Simulation summary

compound & space group & system & theory & remark & result \\
\hline
W2TeO9 & Cmmm & shear strain of +3% between the [001] and [010] directions & PBE0@PBE & - & calculated band gap Eg 2.87 eV \\
indium monosulfide & - & 2D form, ε_biax = +0.5% in plane & PW91 & - & calculated band gap Eg 2.01 eV \\
tungsten diselenide & - & 2D form, lattice fixed to that of WS2 & DFT (PBEsol) & - & E_vac − E_VBM 4.99 eV \\
In3AlAs4 & Cm & shear strain of +2.25% between the [001] and [010] directions & CHGNet 0.3.0 (machine-learned potential) & - & strain energy 0.108 meV atom⁻¹; shear component of the stress tensor 0.045 GPa \\
ScPb2TaO6 & Imm2 & Pmm2 ordering, 100% unlike pairs & DFT (PBEsol) & - & formation energy per atom -2.46 eV/atom \\
BAlN2 & P-4m2 & - & DFT (PBEsol) & - & calculated lowest direct band-gap energy E_dir 2.922 eV \\
In2GeGa2Te5 & R3m & -1.5% biaxial (0001) strain at constant perpendicular cell length & DFT (PBEsol) & doubtful & strain energy 4.473 meV atom⁻¹ \\
Zr2SiN3 & P-3m1 & - & DFT (PBEsol) & doubtful: the average over energy may be far from the value at the Fermi level itself, and can even change the other way & density of electronic states g(E) within roughly 0.2 eV on either side of the Fermi level 0.343 states/eV per atom \\